Computed values

Compound	Space group	System	Method	Remark	Result
W2NCl8	P-1	-	BEEF-vdW	-	N(E) within ~0.4 eV of EF 0.595 states/eV per atom
Na2PbGeCl6	R3	-	PBEsol	-	volume per atom 26.8 Å3/atom
NiAs-type ScTe	P63/mmc	(11-20) surface, 6.1 Å film	PBEsol	-	E_vac − EF 3.34 eV
ordered Cs1.5Rb0.5IrClBr5	Pmm2	-	PBEsol	-	volume per atom 31.3 Å3/atom
CrAl	Pnma	neutral Al antisite on the Cr site (next to 10 Al and 4 Cr), 32-atom cell, Al-rich	PET-OMat-S (machine-learned potential)	-	defect formation enthalpy ΔHf 0.43 eV
ordered LiSn0.5Ge0.5S2	Cm	neutral Ge monovacancy, 32-atom cell, from the pure elements	PBEsol	-	defect formation enthalpy ΔHf 3.63 eV
Sc2NS	P6_3/mmc	-	r2SCAN	-	volume per atom 14.4 Å3/atom
Mn2Au3Al	P4mm	-	HSE06	-	computed band-gap energy 0.00 eV
AsTe2	P-3m1	(10-10)-oriented surface, 14.3 Å film	PBEsol	doubtful	N(E) within ~0.2 eV of EF 0.518 states/eV per atom
Sc2Zr2N3	C2/m	-	PBEsol	-	volume per atom 13.2 Å3/atom
TaV2Ir3Rh3Co3	P-1	-	HSE06	-	computed band-gap energy 0.00 eV
CaRhAsF	P4/nmm	-	PET-MAD-S 1.6 (machine-learned potential)	-	E_form -2.16 eV per atom
ordered Sn0.0625Ge0.875Si0.0625	R3m	neutral H at an interstitial site, 48-atom cell	r²SCAN+rVV10	doubtful	total spin moment ms of the cell 0.492 Bohr magnetons; maximum site-projected spin moment 0.021 Bohr magnetons
open-framework elemental silicon (Si24)	-	Be on a lattice site (site 2 of 3), 2.78% Be	EV93	-	computed E_gap (HOMO-LUMO) 0.000 eV
potassium hexafluorophosphate (KPF6)	R-3	(11-20)-oriented surface, 3.7 Å film	vdW-DF-cx	doubtful: it includes the strain energy of another functional's geometry	E_surf 0.29 J m-2
K2HfTaO6	Fm-3m	La atom occupying a K lattice site, 1 in 8	r²SCAN+D3(BJ)-ATM	-	N(E) within ~0.4 eV of EF 0.368 states/eV per atom